Simulation summary

Sr2RuO2S2 in Imm2, orthorhombic (+2% biaxial strain in (001), no Poisson relaxation) was studied in r2SCAN meta-GGA, where its theoretical energy gap equals 0.00 eV.

potassium aluminate in Fd-3m, cubic (at the lattice parameters of RbAlO2) was studied in DFT (PBE), where its theoretical energy gap equals 2.83 eV.